First-principles data

## hexagonal CrMoS₄ (space group P6̄m2)
r²SCAN results
Curie Weiss temperature: -1200 K

## orthorhombic BaCu(PO₄)Cl (space group P2₁2₁2₁)
r²SCAN results
energy above hull: 0.0 meV/atom
cohesive energy: 5.09 eV/atom
density: 4.40 g/cm³